Crystal, Symmetry, Case, Functional, Remark, Result
MgHfNi4, F-43m, "neutral Mg vacancy, 24-atom cell", HSE06, -, DOS near E_F (about ±0.4 eV) 0.474 states/eV per atom
Ta₅Fe(110) slab, P4/mmm, 4.5 Å film, PBEsol, -, surface energy γ 2.7 J/m2
trirutile Ta₂VO₆(100) slab, -, 9.5 Å film, r2SCAN, not the ground state, surface energy γ 1.4 J/m2
Hf₂RuSi₂, P4/mbm, -, LDA, doubtful: it includes the strain energy of another functional's geometry, formation energy from the elements -0.9 eV/atom
CoPt₂Al, P4/mmm, "neutral aluminum-on-platinum antisite (AlPt), 32-atom cell", r2SCAN, -, DOS near E_F (about ±0.4 eV) 0.337 states/eV per atom; spin polarization near the Fermi level -38.23 %; net magnetic moment of the simulation cell (spin only) 14.61 Bohr magnetons; maximum site-projected spin moment 1.853 Bohr magnetons
SrZn3, Pmmn, -, r²SCAN+SOC, -, DOS near E_F (about ±0.2 eV) 0.388 states/eV per atom
Mg₅Rh₂Pt, Pbam, "neutral rhodium-on-platinum antisite (RhPt), 32-atom cell", r2SCAN, -, average displacement of first-nearest-neighbor atoms away from the defect site -0.023 Å; largest displacement magnitude among host-lattice atoms 0.034 Å
CrB-type WB(100) slab, -, 9.5 Å film, HSE06, doubtful: it includes the strain energy of another functional's geometry, surface energy γ 4.0 J/m2
MgAl₂B₆(10-10) slab, P6/mmm, 4.5 Å film, HSE06, doubtful, vacuum work function 5.2 eV
Sr₂IrAuIn₄(010) slab, Amm2, 4.5 Å film, LDA, doubtful, DOS near E_F (about ±0.2 eV) 0.566 states/eV per atom
Cr3Si-type Nb₃Pt, -, "substitutional yttrium on the platinum site (YPt), 1 in 8", HSE12s, -, DOS near E_F (about ±0.4 eV) 0.804 states/eV per atom
CaZr₄Zn₅(101) slab, P4/mmm, 13.2 Å film, r²SCAN+rVV10, -, vacuum work function 3.8 eV
Sr₂SnO₄, P4₂/ncm, "substitutional yttrium on the strontium site (YSr), 1 in 8", r2SCAN, -, a 5.820 Å; lattice parameter c 12.47 Å; average bond length at the dopant site (7 nearest neighbors) 2.494 Å; relative change in volume per atom 1.361 %
Zr₂InAl(110) slab, P4/mmm, 8.6 Å film, PET-OMAD-S (machine-learned potential), -, surface energy γ 1.5 J/m2
BaZn(110) slab, Pm-3m, 16.9 Å film, vdW-DF-cx, doubtful: it includes the strain energy of another functional's geometry, surface energy γ 0.8 J/m2
Sc₂InN₃(100) slab, P4/nmm, 6.4 Å film, MS-B86bl, doubtful: it includes the strain energy of another functional's geometry, surface energy γ 2.2 J/m2